When NaNO2 (space group Imm2) (+1% biaxial strain in the (010) plane, other dimensions held) is calculated with DFT (LDA), the ΔE vs. the undeformed cell is 0.603 meV/atom and the mean biaxial stress (tension positive) is 0.771 GPa.
When rhombohedral CaCN2 (calcium cyanamide) (space group R-3m) (+1.5% biaxial strain in the (0001) plane, other dimensions held) is calculated with WC, the ΔE vs. the undeformed cell is 2.857 meV/atom and the mean biaxial stress (tension positive) is 2.060 GPa.
We ran DFT (PBEsol) on wurtzite ZnTe (space group P63mc) (+2.4% uniaxial strain along [0001], other dimensions held) and found that its ΔE vs. the undeformed cell is 4.310 meV/atom and its uniaxial tensile stress (negative in compression) is 2.307 GPa.
We ran PET-MAD-S 1.6 (machine-learned potential) on zinc-blende beryllium sulfide (+0.8% uniaxial strain along [111]) and found that its ΔE vs. the undeformed cell is 0.592 meV/atom and its uniaxial tensile stress (negative in compression) is 1.606 GPa.
We ran DFT (PBEsol) on trigonal InGaAlN3 (space group P3m1) (-2.4% biaxial strain in the (0001) plane, other dimensions held) and found that its ΔE vs. the undeformed cell is 19.93 meV/atom and its mean biaxial stress (tension positive) is -10.82 GPa.
We ran PET-MAD-S 1.6 (machine-learned potential) on layered α-lithium aluminum oxide (+3.38% shear strain between [0001] and [1-100]) and found that its ΔE vs. the undeformed cell is 2.142 meV/atom and its shear stress σ_s is 2.606 GPa.
We ran Stillinger-Weber (force field) on zinc-blende cadmium telluride (-2% uniaxial strain along [111]) and found that its ΔE vs. the undeformed cell is 1.901 meV/atom and its uniaxial tensile stress (negative in compression) is -0.875 GPa.
We ran PBEsol+D3(BJ) on 2H-SiC (space group P63mc) (+3% biaxial strain in the (0001) plane, other dimensions held) and found that its ΔE vs. the undeformed cell is 33.90 meV/atom and its mean biaxial stress (tension positive) is 16.48 GPa.
When half-Heusler titanium cobalt antimonide (space group F-43m) (+2.4% biaxial strain in the (001) plane, other dimensions held) is calculated with rVV10, the ΔE vs. the undeformed cell is 18.07 meV/atom and the mean biaxial stress (tension positive) is 6.884 GPa.
We ran MACE-MPA-0 (machine-learned potential) on rhombohedral Li3Ga2 (space group R-3m) (+1.8% shear strain between [0001] and [11-20]) and found that its ΔE vs. the undeformed cell is 0.406 meV/atom and its shear stress σ_s is 0.477 GPa.
When delafossite copper gallium oxide (space group R-3m) (+2% biaxial strain in the (0001) plane, other dimensions held) is calculated with DFT (LDA), the ΔE vs. the undeformed cell is 6.538 meV/atom.
When CsCl-type LuAu (+1.5% biaxial strain in the (001) plane) is calculated with CHGNet 0.3.0 (machine-learned potential), the ΔE vs. the undeformed cell is 2.095 meV/atom and the mean biaxial stress (tension positive) is 1.031 GPa.
When orthorhombic GeSi3 (space group Fmm2) (-1% uniaxial strain along [100]) is calculated with DFT (r2SCAN), the ΔE vs. the undeformed cell is 1.234 meV/atom and the uniaxial tensile stress (negative in compression) is -1.771 GPa.
We ran DFT (LDA) on cubic NaSbF6 (sodium hexafluoroantimonate) (space group Fm-3m) (+1.5% uniaxial strain along [111]) and found that its ΔE vs. the undeformed cell is 0.056 meV/atom and its uniaxial tensile stress (negative in compression) is 0.106 GPa.
When hexagonal ScAuGe (space group P6_3mc) (+1% biaxial strain in the (0001) plane) is calculated with PET-OMAD-S (machine-learned potential), the ΔE vs. the undeformed cell is 3.130 meV/atom and the mean biaxial stress (tension positive) is 2.733 GPa.
When α-tin (+0.5% biaxial strain in the (001) plane) is calculated with GFN1-xTB (tight binding), the ΔE vs. the undeformed cell is 0.335 meV/atom and the mean biaxial stress (tension positive) is 0.294 GPa.
When A15 Nb3Sb (-1.2% uniaxial strain along [001]) is calculated with DFT (PBE), the ΔE vs. the undeformed cell is 2.268 meV/atom and the uniaxial tensile stress (negative in compression) is -3.221 GPa.
We ran DFT (LDA) on graphite (carbon) (space group P6_3/mmc) (+1.5% shear strain between [1-100] and [11-20]) and found that its ΔE vs. the undeformed cell is 2.242 meV/atom and its shear stress σ_s is 6.176 GPa.
When beta-cristobalite silica (space group I-42d) (-4.5% biaxial strain in the (110) plane, other dimensions held) is calculated with non-SCC DFTB (tight binding), the ΔE vs. the undeformed cell is 18.73 meV/atom and the mean biaxial stress (tension positive) is -5.006 GPa.
When rhombohedral AlBNAs (space group R3m) (-3% uniaxial strain along [0001], other dimensions held) is calculated with PBE+rVV10L, the ΔE vs. the undeformed cell is 12.83 meV/atom and the uniaxial tensile stress (negative in compression) is -11.03 GPa.
We ran GFN1-xTB (tight binding) on cubic Pd (palladium) (space group Fm-3m) (+2.25% shear strain between [110] and [001]) and found that its ΔE vs. the undeformed cell is 0.321 meV/atom and its shear stress σ_s is 0.452 GPa.
We ran GFN1-xTB (tight binding) on zinc-blende indium phosphide (-1.5% uniaxial strain along [001]) and found that its ΔE vs. the undeformed cell is 0.874 meV/atom and its uniaxial tensile stress (negative in compression) is -0.700 GPa.
When face-centered cubic silver (+1.5% biaxial strain in the (001) plane, other dimensions held) is calculated with EAM (force field), the ΔE vs. the undeformed cell is 5.037 meV/atom and the mean biaxial stress (tension positive) is 3.024 GPa.
We ran rev-vdW-DF2 on tetragonal TiCd (space group P4/nmm) (+1% biaxial strain in the (001) plane) (remark: doubtful) and found that its ΔE vs. the undeformed cell is 1.394 meV/atom.
When rock-salt niobium monocarbide (+3% biaxial strain in the (001) plane, other dimensions held) is calculated with MEAM (force field), the ΔE vs. the undeformed cell is 46.88 meV/atom and the mean biaxial stress (tension positive) is 19.40 GPa.
When L12 Ni3Ge (+0.8% uniaxial strain along [111]) is calculated with MACE-MPA-0 (machine-learned potential), the ΔE vs. the undeformed cell is 0.600 meV/atom and the uniaxial tensile stress (negative in compression) is 2.095 GPa.
When zincite (zinc oxide) (-1% biaxial strain in the (0001) plane) is calculated with RPBE, the ΔE vs. the undeformed cell is 1.813 meV/atom and the mean biaxial stress (tension positive) is -2.092 GPa.
We ran GFN1-xTB (tight binding) on zinc-blende boron arsenide (+2.4% uniaxial strain along [001]) and found that its ΔE vs. the undeformed cell is 5.801 meV/atom and its uniaxial tensile stress (negative in compression) is 5.962 GPa.
When tetragonal ScAlN2 (space group P4/nmm) (+2.4% biaxial strain in the (001) plane, other dimensions held) is calculated with DFT (r2SCAN), the ΔE vs. the undeformed cell is 16.35 meV/atom and the mean biaxial stress (tension positive) is 10.55 GPa.
When trigonal SiGe (space group P-3m1) (+2% biaxial strain in the (0001) plane) is calculated with DFT (r2SCAN), the ΔE vs. the undeformed cell is 10.83 meV/atom and the mean biaxial stress (tension positive) is 4.037 GPa.
When B2AsSb (space group R3m) (+4.5% biaxial strain in the (11-20) plane) is calculated with PET-MAD-S 1.6 (machine-learned potential), the ΔE vs. the undeformed cell is 52.32 meV/atom and the mean biaxial stress (tension positive) is 10.78 GPa.
We ran PET-OMat-S (machine-learned potential) on rhombohedral RbYS2 (space group R-3m) (-2% biaxial strain in the (0001) plane) and found that its ΔE vs. the undeformed cell is 6.618 meV/atom and its mean biaxial stress (tension positive) is -1.964 GPa.